Simulation summary

| formula | space group | case | method | ⁸⁷Sr quadrupolar coupling constant C_Q [MHz] | site spin magnetisation (Voronoi-cell integration) [electrons] |
|---|---|---|---|---|---|
| ordered Hf0.5Zr0.5O2 | Pc, monoclinic | Sr(Hf)–C(O) complex, polar orthorhombic phase, Hf and Zr in alternate (001) planes, charge -1, spin 1/2, on the O site with 2 Hf and 1 Zr at a mean 2.11 Å, about C1 symmetry, nucleus: Sr with 7 O at 2.36 to 3.06 Å and 1 C at 2.61 Å, part of the defect, 2.61 Å from the atom with the most spin | PBEsol on HSE06 geometries | -59.6 | 0.011 |